Formula; Symmetry; Functional; Result
monoclinic LaYScTe3; P21/m, no. 11; r2SCAN+rVV10; "mean Bader effective charge QB of La 1.55 e; mean Bader effective charge QB of Y 1.64 e; mean Bader effective charge QB of Sc 1.01 e; mean Bader effective charge QB of Te -1.40 e"
orthorhombic CsBaCrF6; Imma, no. 74; HSE; maximum absolute site-projected moment within Cr spheres 2.42 μ_B
K2SnSb2Se6; P-3; r2SCAN+rVV10; "Vzz at the Sb nucleus -23.3 ×10²¹ V/m²; antimony electric field gradient (EFG) asymmetry parameter 0.00; modulus of the antimony nuclear quadrupole coupling e²Qq/h 306 MHz; highest-frequency Sb NQR line 91.9 MHz; Vzz at the Se nucleus -27.0 ×10²¹ V/m²; selenium electric field gradient (EFG) asymmetry parameter 0.82"
hexagonal Zr4InC2Bi; P-6m2, no. 187; r²SCAN; "mean Bader effective charge QB of Zr 1.59 e; mean Bader effective charge QB of In -0.96 e; mean Bader effective charge QB of C -2.24 e; mean Bader effective charge QB of Bi -0.92 e"
monoclinic Pd2ScF8; C2/m, no. 12; r²SCAN; "palladium 4d density of states at the Fermi energy per eV per palladium atom 0.41; scandium 3d density of states at the Fermi energy per eV per scandium atom 0.005; fluorine 2p density of states at the Fermi energy per eV per fluorine atom 0.032"
antifluorite potassium hexabromoiridate; -; r2SCAN+rVV10; D(EF) 0.52 per eV per atom
tetragonal Rh5IrZn4; P4/mmm, no. 123; r²SCAN; calculated band-gap energy 0.00 eV
tetragonal Ta3WMo2; P4/mmm, no. 123; r²SCAN; "C11 390 GPa; C12 173 GPa; C13 175 GPa; C33 387 GPa; C44 60.2 GPa; C66 62.2 GPa"
tetragonal RbKNa2Li12Si4O16; I4/m, no. 87; r²SCAN; me* 0.55 mₑ
orthorhombic LaMg2GaN; Cmcm, no. 63; r²SCAN; "average Bader volume per La atom 22.3 Å3; average Bader volume per Mg atom 6.6 Å3; average Bader volume per Ga atom 40.5 Å3; average Bader volume per N atom 19.4 Å3"
C4H5O3F3; C2; r2SCAN+rVV10; "mean Bader effective charge QB of C 1.04 e; mean Bader effective charge QB of H 0.30 e; mean Bader effective charge QB of O -1.21 e; mean Bader effective charge QB of F -0.68 e"
monoclinic Tl2Fe2USe4; C2/m, no. 12; r²SCAN; net magnetic moment μ 0.44 μB per atom
rhombohedral K2Pb(BO3)2; R-3m, no. 166; r²SCAN; "number of electrons in occupied 2p states per B atom 1.0; boron 2p band centre (filled states only, valence band top at zero) -4.44 eV; number of electrons in occupied 2p states per O atom 5.0; oxygen 2p band centre (filled states only, valence band top at zero) -2.79 eV"
hexagonal KCuTe; P63/mmc, no. 194; r2SCAN+rVV10; "in-plane (ab) hole effective mass 0.27 mₑ; hole effective mass along the c axis 5.1 mₑ"
monoclinic LiNO2·H2O; P21/c, no. 14; r2SCAN+rVV10; C46 0.6 GPa
CaPt2Al3; C2/m; r²SCAN; calculated band-gap energy 0.00 eV